MgHfCo2 (Fm-3m) was studied in MS1, where its enthalpy of formation equals -0.27 eV per atom.

Within r2SCAN, HfPdRuGa (F-43m) (on the lattice of HfPdNiGa) is found to have a density of electronic states g(E) within roughly 0.2 eV on either side of the Fermi level of 0.612 states/eV per atom, an average vF of 4.366 10⁵ m/s, an elastic stiffness constant C11 of 207.6 GPa, an elastic stiffness constant C12 of 240.6 GPa and an elastic stiffness constant C44 of 92.90 GPa.

Within PBEsol, Al2Co5Ni (I4/mmm) is found to have a total magnetic moment per atom of 0.82 μ_B/atom.

In4GaP4Bi (R3m) (-3% biaxial strain in the (0001) plane, other dimensions held) was studied in SCAN+rVV10, where its theoretical band gap equals 0.00 eV.

TiNiGe (P-62m) (at 10 GPa) was studied in r2SCAN, where its length of lattice vector a equals 6.100 Å, its unit cell dimension c equals 3.637 Å, its mass density equals 7.617 g/cm3, its avg. NN distance rNN equals 2.419 Å, its shortest Ni nearest-neighbour distance equals 2.336 Å and its maximum first-shell bond length around nickel equals 2.892 Å. As measured, TiNiGe (NiTiSi type, Pnma) at ambient pressure has a density of 7.11 g/cm³ (293 K, X-ray density, X-ray diffraction).

Within r2SCAN, HfTaIr6 (Fm-3m) is found to have a length of lattice vector a of 7.844 Å, a mass density of 20.82 g/cm3 and an avg. NN distance rNN of 2.773 Å.

Within HSE06+D3, C8H7ClO2Ru (P-1) (at 4 GPa) is found to have a length of lattice vector a of 6.173 Å, a b of 7.165 Å, a unit cell dimension c of 8.896 Å, a mass density of 2.461 g/cm3, an avg. NN distance rNN of 1.220 Å and a shortest C nearest-neighbour distance of 1.072 Å.

CH4N2O (P4/nmm) was studied in SevenNet-0+D3(BJ) (machine-learned potential), where its GH equals 6.22 GPa, its Hill-averaged Young's modulus equals 17.06 GPa, its elastic stiffness constant C11 equals 35.55 GPa, its elastic stiffness constant C12 equals 13.44 GPa, its elastic stiffness constant C13 equals 14.39 GPa and its elastic stiffness constant C33 equals 44.88 GPa.

Within PBEsol, SrSn3Ti4O12 (Amm2) (remark: doubtful) is found to have a conduction-band effective mass of 1.13 m_e.

Within PBEsol, CdZn5SSe5 (P3m1) (-1.6% uniaxial strain along [11-20]) is found to have an atomic volume of 22.7 Å3/atom.

TaNbWRu3 (P4mm) was studied in PBEsol+DMFT, where its maximum dynamically screened moment of a d shell in the paramagnetic state equals 0.119 Bohr magnetons, its largest instantaneous d-electron local moment equals 1.729 Bohr magnetons and its ratio of the quasiparticle effective mass to the band mass equals 1.101.

Within GFN1-xTB (tight binding), Ag8Pb (I4/mmm) is found to have an atomic volume of 19.3 Å3/atom.